First-principles data

When W2Mo9 (space group C2/m) is calculated with DFT-LDA, the N(E) within ~0.4 eV of EF is 0.640 states/eV per atom.
When a neutral La interstitial in NaLa2TlTe4 (space group P2/m) (32-atom cell) is calculated with GGA-PBEsol, the calculated widest DOS gap near the Fermi level EF is 0.681 eV and the calculated HOMO-LUMO gap is 0.000 eV.
We ran r²SCAN on Al-site Pt in chalcopyrite AgAlS2 (space group I-42d) (1 of 10 replaced) and found that its length of lattice vector a is 5.722 Å, its lattice constant c is 10.41 Å, its ⟨d⟩ from the doped site to its 4 NNs is 2.352 Å and its per-atom volume change ΔV/V0 is 0.386 %.
When the Heusler Ni2CuSb(110) surface (t_film = 10.4 Å) is calculated with MS-B86bl (remark: doubtful: it includes the strain energy of another functional's geometry), the specific surface energy is 1.12 J m-2.